compound, case, functional, remark, k_B T² d ln k_des/dT for molecular desorption at 250 °C [eV], log10 of the rate coefficient for molecular desorption in s⁻¹ at 150 °C, log10 of the rate coefficient for molecular desorption in s⁻¹ at 250 °C, log10 of the rate coefficient for molecular desorption in s⁻¹ at 350 °C
amorphous HfO2 with 6.7 OH per nm², "HfCl4 adsorbed on a full inhibitor layer of dichlorodimethylsilane (bound by SiMe2Cl2 + H* → SiC2H6Cl* + HCl; 3.3 per nm²), less one molecule per cell,, 1.19 nm² cell", transition-state theory on rev-vdW-DF2//r²SCAN+rVV10, not checked against measurements; one patch of a glass that a learned potential made; with estimated vibrations, 0.86, 7.7, 9.6, 10.9